[HISS] Co5 Pd3 (P3m1), (11-20) face, 3.9 Å thick film: computed band gap = 0.00 eV
[mBJ] O4 Pb2 Si1 (Pnma): computed band gap = 4.25 eV
[r²SCAN+SOC] Hg1 Ir3 La2 (R-3m): computed band gap = 0.00 eV
[HSE12s] rock salt PuSb: computed band gap = 0.00 eV
[DFT (r2SCAN)] Rb2CaCl2I2 (I4/mmm), (100) surface, 10.6 Å film: computed band gap = 4.54 eV
[hybrid DFT (HSE06)] Al6 Co5 Ru1 (Cmmm), (010) face, 6.0 Å thick film: computed band gap = 0.00 eV
[v2-sregTM] Mg1 Sc2 Sn2 (P4/mbm), (100) face, 3.7 Å thick film: computed band gap = 0.00 eV
[DFT (r2SCAN)] Ba1 Bi1 Sb1 Zn1 (I4/mmm), (100) face, 6.8 Å thick film: computed band gap = 0.00 eV